Calculated properties

HfFeNi4 (space group R3m) / DFT (PBEsol) / alloy formation enthalpy from the F-43m parent compounds HfFe5 and HfNi5: 29.23 meV atom⁻¹ / Hill-averaged Poisson ratio: 0.307 / longitudinal wave velocity of the polycrystalline aggregate: 5.508 km s⁻¹ / S-wave velocity of the polycrystalline material: 2.907 km s⁻¹ / elastic-constant Debye temperature TD: 421.0 K